- Co2Pt3Ni2 (I4mm, tetragonal), +2.4% strain along [110], no Poisson relaxation: HSE06 hybrid DFT (remark: doubtful: the cell isn't fully relaxed) magnetic moment 1.04 μB/atom
- NbFeBC (P4/nmm, tetragonal): DFT-LDA magnetic moment 0.36 μB/atom
- Ti5Co4Al (P4/mmm, tetragonal): PET-OMat-S (machine-learned potential) bulk modulus 142 GPa
- Ti3TaCN (Amm2, orthorhombic): r2SCAN meta-GGA theoretical band gap 0.00 eV
- Ti3VO8 (C222, orthorhombic), (100) biaxial strain, ε = -2.25%: r2SCAN meta-GGA magnetic moment 0.08 μB/atom
- CoCu (Pm-3m, cubic): GGA-PBEsol volume 10.9 Å³/atom
- Sr2CoO3Cl (P4/nmm, tetragonal), in the ferromagnetic phase: HISS theoretical band gap 0.00 eV
- In2GaSe2S (P3m1, trigonal), 1 GPa: r2SCAN+D3(BJ) electron effective mass 0.13 m_e
- La2Ir3CuAl4 (P-4m2, tetragonal): PET-OMat-S (machine-learned potential) formation energy -0.75 eV/atom
- Hf2SnS4Te2 (P3m1), -2.4% biaxial strain in the (0001) plane, other dimensions held: HSE06+D3(BJ) density of states within about 0.2 eV of the Fermi level 0.162 states/eV per atom
- C13H10N4S5 (C2, monoclinic): r2SCAN+D3(BJ) (remark: without LO-TO splitting) highest zone-center phonon 3424 cm-1
- Sr3TiFe2O9 (P4/mmm, tetragonal), uniaxially strained by -1.6% along [110]: TASK density of states within about 0.4 eV of the Fermi level 0.107 states/eV per atom, spin polarisation near the Fermi level 44.02 %, largest spin moment on one atom 3.605 μB
- L10 AuAg (P4/mmm): rSCAN volume 17.4 Å³/atom
- La2Au6Tl (P-3m1, trigonal): r2SCAN meta-GGA volume 23.1 Å³/atom
- Fe2Co3Pt2Ni (Amm2): EAM (force field) (remark: doubtful: it relaxed to a cell whose proportions differ from the given one's by over 8%) lowest optical phonon at the zone centre (negative if imaginary) 91.81 cm⁻¹
- AlGa2N3 (Cmc21, orthorhombic), uniaxially strained by -1.5% along [001]: GGA-PBEsol hole mass (harmonic mean over directions) 0.542 m_e, energy relative to the unstrained cell 2.754 meV/atom, uniaxial stress, positive in tension -5.179 GPa